First-principles data

compound; symmetry; theory; result
Cs₂MgTe₂; Ibam; r2SCAN+rVV10; computed energy gap 2.8 eV
CuScW₂O₈ (110) surface; C2/c; DFT-r2SCAN; surface energy σ 0.7 J m-2
Sr16AcBi7Sc7PaO48; P-1; DFT-HSE06; atomic volume 14 Å3/atom
VWC₂ (202̄3) surface; P6₃/mmc; DFT-r2SCAN; surface energy σ 2.9 J m-2